Computed values

formula; case; theory; remark; result
the aqueous cleavage of the Si-N bond of Si(OPO(OH)2)(OH)2-NHSiH3 (a cluster model of nitride in phosphoric acid) by HO2⁻ (keeping its O-O bond); 3 further explicit waters, etchant at 1 mol/L, associative path; ωB97M-V/SMD//B3LYP-D4; this method missed its lab check; "Eel(reactant complex) − Eel(separated reactants) -161.8 kJ/mol; electronic energy change from the isolated reactants to the first TS (silicon–oxygen bond formation and 2 hydrogen transfers) -111.8 kJ/mol; electronic energy of the adduct intermediate relative to the separated reactants -158.3 kJ/mol; electronic energy of TS2 (Si-N bond cleavage) relative to the separated reactants -137.5 kJ/mol; electronic energy ΔE of the product complex referenced to the free reactants -170.0 kJ/mol"
the aqueous cleavage of the Hf-O bond of Hf(OH)F2-OHf(OH)3 (a cluster model of HfO2) by F⁻; 3 further explicit waters, etchant at 1 mol/L, a path on which the metal first binds the new group; ωB97M-V/SMD//B3LYP-D4; "this method missed its lab check; includes the metal's uptake of water; the metal may hold too few waters; forms with a further bridge, which can be much lower, were left out"; "Eel(reactant complex) − Eel(separated reactants) -172.9 kJ/mol; Eel(TS1, Hf-F formation) − Eel(separated reactants) -143.7 kJ/mol; electronic energy ΔE of the intact-bond intermediate with a new non-aqua ligand on the metal, measured from the isolated reactants -240.6 kJ/mol; electronic energy of TS2 (Hf-O bond cleavage) relative to the separated reactants -173.4 kJ/mol; electronic energy ΔE of the product complex referenced to the free reactants -188.4 kJ/mol"
aqueous TaO(OH)2-OTaO(OH)2 + HF2⁻ reaction (Ta–O cleavage, Ta2O5 cluster model); no further explicit waters, etchant at 1 mol/L, a path on which the metal first binds the new group; ωB97M-V/SMD//B3LYP-D4; "this method missed its lab check; includes the metal's uptake of water; the metal may hold too few waters; with so few waters the separated reactants lie too high, so the etchant seems too reactive; forms with a further bridge, which can be much lower, were left out"; "Eel(reactant complex) − Eel(separated reactants) -45.9 kJ/mol; electronic energy change from the isolated reactants to the first TS (tantalum–fluorine bond formation and hydrogen transfer) -40.0 kJ/mol; electronic energy of the 1st intermediate (target bond intact, non-water ligand added to the metal) minus the sum of the electronic energies of the isolated reactants -104.3 kJ/mol; second-TS electronic energy referenced to the separated reactants, Ta-F forms and H transfer -99.3 kJ/mol; electronic energy of the second intermediate (bond intact, new non-water ligand on the metal) relative to separated reactants -175.0 kJ/mol; electronic energy ΔE of the product complex referenced to the free reactants -123.4 kJ/mol"
Si-Si bond of the SiGe cluster model SiF3-Si(SiH3)(GeH3)2 undergoing oxidation by HO2⁻ in aqueous solution; 3 further explicit waters, etchant at 1 mol/L, multistep oxidation; ωB97M-V/SMD//B3LYP-D4; this method missed its lab check; "Eel(reactant complex) − Eel(separated reactants) -34.2 kJ/mol; electronic energy of the adduct intermediate relative to the separated reactants -125.2 kJ/mol; ZPE-uncorrected electronic energy of TS2 relative to separated reactants, Si-O forming, Si-Si and O-O breaking plus H transfer -81.4 kJ/mol; electronic energy ΔE of the product complex referenced to the free reactants -650.4 kJ/mol"
aqueous cleavage of the Si-B bond of SiH2(OH)-BH3⁻ (a cluster model of boron-doped silicon) by OH⁻ with N(CH3)4⁺; 3 further explicit waters, etchant at 1 mol/L, its parts already together, direct path with no adduct; ωB97M-V/SMD//B3LYP-D4; this method missed its lab check; "Eel(reactant complex) − Eel(separated reactants) -47.9 kJ/mol; hydrogen-transfer TS1 electronic energy relative to separated reactants 92.1 kJ/mol; ΔE_INT with the bond unbroken vs. separated reactants 0.5 kJ/mol; electronic energy of the second transition state relative to the separated reactants (Si-O forms, Si-B breaks and 2 H transfers) 59.2 kJ/mol; electronic energy ΔE of the product complex referenced to the free reactants -161.6 kJ/mol"
Cd–Te oxidation by H2O2(aq) in CdTe modeled as the Cd(OH)(H2O)2-TeH cluster; 3 further explicit waters, etchant at 1 mol/L, multistep oxidation; ωB97M-V/SMD//B3LYP-D4; "this method missed its lab check; a structure keeps a stray imaginary mode; includes the metal's uptake of water; the metal may hold too few waters"; "Eel(reactant complex) − Eel(separated reactants) -74.3 kJ/mol; electronic energy of the first intermediate relative to the separated reactants (with the bond whole and no new group other than water on the metal after the oxidant has split) -237.6 kJ/mol; electronic energy of TS2 (H transfer) relative to the separated reactants -223.9 kJ/mol; electronic energy of the second intermediate relative to the separated reactants (with the bond whole and no new group other than water on the metal after the oxidant has split) -234.5 kJ/mol; electronic energy of the third transition state (formation of the Cd–O bond) with respect to the isolated reactants -219.3 kJ/mol; electronic energy of the third intermediate relative to the separated reactants (with the bond whole and a new group other than water on the metal after the oxidant has split) -242.4 kJ/mol"
aqueous cleavage of the Si-Si bond of SiH(OH)-SiH2 in the ring SiH(OH)(SiH2)5 (a cluster model of amorphous silicon) by HF; 3 further explicit waters, etchant at 1 mol/L, associative path; ωB97M-V/SMD//B3LYP-D4; this method missed its lab check; "Eel(reactant complex) − Eel(separated reactants) -38.1 kJ/mol; electronic energy change from the isolated reactants to the first TS (silicon–fluorine bond formation and 2 hydrogen transfers) -1.4 kJ/mol; electronic energy ΔE of the first intermediate (an adduct) with the separated reactants as zero -12.3 kJ/mol; TS2 electronic energy referenced to the free reactants (Si-Si bond-breaking step) 23.0 kJ/mol; electronic energy of the bond-cleaved second intermediate (new substituent at the center) measured from the reactants at infinite separation 9.7 kJ/mol; ΔE‡ of TS3 for 2 H transfers, measured from the separated reactants 19.1 kJ/mol"
the aqueous cleavage of the Si-H bond of Si(SiH3)3-H (a cluster model of silicon) by HF; no further explicit waters, etchant at 1 mol/L, direct path with no adduct; ωB97M-V/SMD//B3LYP-D4; this method missed its lab check; "Eel(reactant complex) − Eel(separated reactants) -8.3 kJ/mol; electronic energy of the transition state relative to the separated reactants (Si-F forms, Si-H breaks and H transfer) 147.0 kJ/mol; electronic energy ΔE of the product complex referenced to the free reactants -65.2 kJ/mol"
reaction in water of the HF2⁻ anion with the silicon nitride model compound Si(NH2)2(OH)-NHSiH3 to break the Si–N bond; no further explicit waters, etchant at 1 mol/L, associative path; ωB97M-V/SMD//B3LYP-D4; "this method missed its lab check; with so few waters the separated reactants lie too high, so the etchant seems too reactive"; "Eel(reactant complex) − Eel(separated reactants) -34.7 kJ/mol; Eel(TS1, Si-F formation) − Eel(separated reactants) 8.9 kJ/mol; electronic energy ΔE of the first intermediate (an adduct) with the separated reactants as zero -79.4 kJ/mol; electronic energy of TS2 (H transfer) relative to the separated reactants 2.0 kJ/mol; ΔE_elec of INT2 (adduct) vs. separated reactants -44.0 kJ/mol; ΔEel of the Si–N bond-breaking transition state TS3 vs. separated reactants -42.1 kJ/mol"
aqueous AlCl2(H2O)-SbH2 + OH⁻ reaction (Al–Sb cleavage, AlSb cluster model); 3 further explicit waters, etchant at 1 mol/L, hydrolysis; ωB97M-V/SMD//B3LYP-D4; "this method missed its lab check; includes the metal's uptake of water; the metal may hold too few waters"; "Eel(reactant complex) − Eel(separated reactants) -152.9 kJ/mol; electronic energy of the first transition state relative to the separated reactants (Al-Sb breaks) -127.5 kJ/mol; electronic energy of the intermediate relative to the separated reactants (with the bond broken and no new group other than water on the metal) -145.0 kJ/mol; electronic energy of TS2 (H transfer) relative to the separated reactants -129.4 kJ/mol; electronic energy ΔE of the product complex referenced to the free reactants -210.8 kJ/mol"
Ge–O bond cleavage in GeH3-OH by H2O in the aqueous phase; 3 further explicit waters, in pure water, associative path; ωB97M-V/SMD//B3LYP-D4; this method missed its lab check; "Eel(reactant complex) − Eel(separated reactants) -22.8 kJ/mol; electronic energy change from the isolated reactants to the first TS (germanium–oxygen bond formation and 2 hydrogen transfers) 67.3 kJ/mol; electronic energy of the adduct intermediate relative to the separated reactants 66.8 kJ/mol; second-transition-state electronic energy ΔE measured from the isolated reactants (Ge–O bond scission accompanied by 2 H transfers) 64.8 kJ/mol; electronic energy ΔE of the product complex referenced to the free reactants -22.8 kJ/mol"
the aqueous cleavage of the Si-Ge bond of Si(OH)2-Ge on an edge of a ten-atom cage cut from silicon and capped with H, as on a (100) face, with Si elsewhere (a cluster model of SiGe) by HF; 3 further explicit waters, etchant at 1 mol/L, associative path; ωB97M-V/SMD//B3LYP-D4; this method missed its lab check; "Eel(reactant complex) − Eel(separated reactants) -39.5 kJ/mol; electronic energy change from the isolated reactants to the first TS (silicon–fluorine bond formation and hydrogen transfer) -7.8 kJ/mol; electronic energy ΔE of the first intermediate (an adduct) with the separated reactants as zero -25.0 kJ/mol; electronic energy of TS2 (Si-Ge bond cleavage) relative to the separated reactants -25.0 kJ/mol; electronic energy of the bond-cleaved second intermediate (new substituent at the center) measured from the reactants at infinite separation -33.6 kJ/mol; ΔE‡ of TS3 for 2 H transfers, measured from the separated reactants -7.7 kJ/mol"